## Ag2 Al1 Pd4 Zn1 [P4/mmm]
WC results
density of states N(E) averaged over approximately EF ± 0.2 eV: 0.271 states/eV per atom

## Ag2 F3 [R-3c], relaxed from R-3c
r²SCAN results
density of states N(E) averaged over approximately EF ± 0.2 eV: 0.422 states/eV per atom

## As1 O1 Si1 V1 [Pmma], at the lattice parameters of CrAsSiO
LDA results
density of states N(E) averaged over approximately EF ± 0.2 eV: 0.615 states/eV per atom
spin polarisation in the vicinity of the Fermi level: 42.48 %
largest atomic spin magnetic moment: 1.206 Bohr magnetons

## Co1 In1 Sc3 [P63/mmc], [1-100] axis strained by -2.4%, remaining dimensions unchanged
PBEsol results
density of states N(E) averaged over approximately EF ± 0.2 eV: 0.923 states/eV per atom
E_strained − E_unstrained: 4.630 meV/atom
tension-positive uniaxial stress: -2.888 GPa

## Co2AgCu2 [I4mm]
r²SCAN results
density of states N(E) averaged over approximately EF ± 0.2 eV: 0.456 states/eV per atom
spin polarisation in the vicinity of the Fermi level: -43.91 %
largest atomic spin magnetic moment: 1.904 Bohr magnetons

## Au1 Co1 Ir2 Y2 [C2/m]
HSE06 results
density of states N(E) averaged over approximately EF ± 0.2 eV: 0.427 states/eV per atom
spin polarisation in the vicinity of the Fermi level: -15.15 %
largest atomic spin magnetic moment: 2.078 Bohr magnetons

## C2 Hf1 Ti2 [P3m1], pressurized to 2.5 GPa
LAK results
density of states N(E) averaged over approximately EF ± 0.2 eV: 0.338 states/eV per atom

## Ti2Co [I4/mmm], +2.4% uniaxial strain along [110], other dimensions held
LDA results
density of states N(E) averaged over approximately EF ± 0.2 eV: 1.003 states/eV per atom
avg. Fermi velocity vF: 2.537 10⁵ m/s
largest atomic spin magnetic moment: 0.000 Bohr magnetons